Calculated properties

Formula & Symmetry & Theory & Remark & Energy of mixing from NaLuO2 and NaLuS2 in the I41/amd structure [meV/atom] \\
\hline
monoclinic Na2Lu2S3O & C2 & optB88-vdW & doubtful: it includes the strain energy of another functional's geometry & 124.4 \\